Q: What does r2SCAN+rVV10//rev-vdW-DF2 give for the reaction Ni(CH3N(CH3)CH2C(CH3)O)(dmap)* → Ni(dmap)* + CH3N(CH3)CH2C(CH3)O* on Al-terminated NiAl(100) (dmap: 1-dimethylamino-2-propoxide) (remark: the same calculation in rev-vdW-DF2 missed its lab check; close to its periodic image, so may depend on the cell's size; an earlier saddle may be higher)?
A: The activation barrier from the adsorbed reactant is 0.61 eV.

Q: What does r2SCAN+rVV10//rev-vdW-DF2 give for the reaction Mo((CH3)3CN)2Cl2* → Mo(CH3C(CH2)(CH3)N)((CH3)3CN)Cl2* + H* on Mo(110) precovered with 5.7 CH3 per nm² (lateral cell area: 1.75 nm²) (remark: the same calculation in rev-vdW-DF2 missed its lab check on clean surfaces' barriers; a ligand has nearly left the adsorbed molecule)?
A: The activation barrier from the adsorbed reactant is 0.95 eV.